crystal	case	functional	remark	molecular adsorption energy (negative if bound) [eV]
amorphous MoO3 surface bearing 4.1 OH groups per square nanometer, a model of the native oxide on Mo metal	MoO2Cl2 adsorbed on a full inhibitor layer of acetic acid (bound by AcOH + OH* → C2H3O2* + H2O; 4.1 per nm²), 1.46 nm² supercell	rev-vdW-DF2//r2SCAN+rVV10	not checked against measurements; a structure isn't fully relaxed; one patch of a glass that a learned potential made; the reference layer relaxed to a lower form	-0.60